DFT results

formula & space group & functional & result & lab value \\
\hline
2H-niobium ditelluride & #194 & r2SCAN+rVV10 & density 7.02 g/cm³; cohesive energy 4.47 eV/atom; states at Fermi level 0.471 per eV per atom & NbTe2 (hexagonal): density 7.6 g/cm³ (298 K) \\
LaBiSnS5 & Pbam & r2SCAN+rVV10 & density 5.57 g/cm³; energy above competing phases 32 meV/atom; cohesive energy 4.32 eV/atom & - \\
CuPdO$_{2}$ & #47 & r2SCAN+U & density 7.16 g/cm³; energy above competing phases 60 meV/atom; states at Fermi level 0.14 per eV per atom & - \\
Be$_{2}$Al$_{6}$O$_{11}$ & #4 & DFT-r2SCAN & density 3.67 g/cm³; energy above competing phases 52 meV/atom; cohesive energy 6.38 eV/atom & - \\
SrAg$_{3}$GaSe$_{4}$ & #52 & DFT-r2SCAN & density 6.20 g/cm³; energy above competing phases 41 meV/atom; cohesive energy 3.37 eV/atom & - \\
Ca$_{2}$PtHgAs$_{2}$ & #59 & r2SCAN+rVV10 & density 7.66 g/cm³; cohesive energy 3.85 eV/atom; states at Fermi level 0.029 per eV per atom & - \\
Sr$_{2}$CaAlWN$_{5}$ & #1 & DFT-r2SCAN & density 5.07 g/cm³; cohesive energy 5.29 eV/atom & - \\
Mg$_{2}$(BO$_{3}$)(OH) & #62 & r2SCAN+rVV10 & density 2.94 g/cm³; energy above competing phases 47 meV/atom; cohesive energy 5.52 eV/atom & - \\
TlAlTe$_{2}$ & #122 & DFT-r2SCAN & density 5.77 g/cm³; energy above competing phases 67 meV/atom; cohesive energy 3.05 eV/atom & - \\
LiCdBi & Pnma & r2SCAN+D4 & density 7.17 g/cm³; energy above competing phases 61 meV/atom; states at Fermi level 0.04 per eV per atom & - \\
NaLiMgTe$_{2}$ & #156 & r2SCAN+rVV10 & density 3.72 g/cm³; energy above competing phases -15 meV/atom; cohesive energy 3.04 eV/atom & - \\
K$_{6}$RbCs$_{2}$P$_{3}$ & Pmmn, no. 59 & LAK & density 2.89 g/cm³; energy above competing phases 20 meV/atom & - \\
Ni$_{2}$SiS$_{4}$ & #227 & DFT-r2SCAN & density 3.97 g/cm³; energy above competing phases 69 meV/atom; cohesive energy 4.21 eV/atom & - \\
FeMoF6 & P2/c & r2SCAN+U & density 4.16 g/cm³; energy above competing phases 8 meV/atom & - \\
Fe$_{2}$NbN$_{2}$ & #147 & r2SCAN+rVV10 & density 6.78 g/cm³; energy above competing phases 315 meV/atom; cohesive energy 5.59 eV/atom; states at Fermi level 0.36 per eV per atom & - \\
Fe$_{3}$NiGe$_{4}$ & #146 & DFT-r2SCAN & density 8.30 g/cm³; energy above competing phases 154 meV/atom; cohesive energy 4.22 eV/atom; states at Fermi level 0.21 per eV per atom & - \\
TiTa3N6 & C2/m & DFT-r2SCAN & density 9.48 g/cm³; energy above competing phases 63 meV/atom; cohesive energy 7.07 eV/atom & - \\
SrNbWO$_{6}$ & #123 & DFT-r2SCAN & density 6.33 g/cm³; cohesive energy 6.52 eV/atom; states at Fermi level 0.16 per eV per atom & - \\
CoInSn2 & Cmmm & DFT-r2SCAN & density 7.92 g/cm³; cohesive energy 3.36 eV/atom; states at Fermi level 0.385 per eV per atom & - \\
Y$_{2}$FeNi & #109 & DFT-r2SCAN & density 5.70 g/cm³; energy above competing phases 83 meV/atom; cohesive energy 4.50 eV/atom; states at Fermi level 0.44 per eV per atom & - \\
SrGa2Sn3 & C2/m & DFT-r2SCAN & density 5.63 g/cm³; energy above competing phases 66 meV/atom; cohesive energy 3.16 eV/atom; states at Fermi level 0.11 per eV per atom & - \\
SrMg$_{2}$O$_{3}$ & #63 & DFT-r2SCAN & density 4.03 g/cm³; energy above competing phases 294 meV/atom; cohesive energy 4.97 eV/atom & - \\
NbWCo$_{2}$ & #2 & DFT-r2SCAN & density 11.62 g/cm³; energy above competing phases 43 meV/atom; cohesive energy 5.99 eV/atom; states at Fermi level 0.48 per eV per atom & - \\
Sc$_{3}$Si$_{4}$Bi$_{3}$ & #11 & r2SCAN+rVV10 & density 6.37 g/cm³; energy above competing phases 74 meV/atom; cohesive energy 4.42 eV/atom; states at Fermi level 0.40 per eV per atom & - \\
CaCuAs & P63/mmc & DFT-r2SCAN & density 4.99 g/cm³; energy above competing phases -92 meV/atom; cohesive energy 3.90 eV/atom & - \\
MnCo2Ir & P4/mmm & DFT-r2SCAN & density 12.20 g/cm³; energy above competing phases 79 meV/atom; cohesive energy 5.11 eV/atom; states at Fermi level 0.85 per eV per atom & - \\
ScWP$_{2}$ & #2 & r2SCAN+rVV10 & density 7.34 g/cm³; energy above competing phases 208 meV/atom; cohesive energy 5.79 eV/atom; states at Fermi level 0.03 per eV per atom & - \\
2H-barium nickelate & - & DFT-r2SCAN & density 6.13 g/cm³; energy above competing phases -106 meV/atom; cohesive energy 5.00 eV/atom & - \\
Li$_{2}$Sc$_{3}$AsS$_{4}$ & #166 & DFT-r2SCAN & density 3.12 g/cm³; energy above competing phases 40 meV/atom; cohesive energy 4.89 eV/atom & - \\
iridium trioxide (IrO$_{3}$) & #136 & r2SCAN+rVV10 & density 8.75 g/cm³; cohesive energy 4.66 eV/atom; states at Fermi level 0.419 per eV per atom & - \\
In$_{2}$WO$_{3}$ & #2 & DFT-r2SCAN & density 7.80 g/cm³; cohesive energy 5.09 eV/atom; states at Fermi level 0.07 per eV per atom & - \\
Pd3SnO5 & P2/m & r2SCAN+rVV10 & density 7.79 g/cm³; energy above competing phases 46 meV/atom; cohesive energy 4.46 eV/atom; states at Fermi level 0.11 per eV per atom & - \\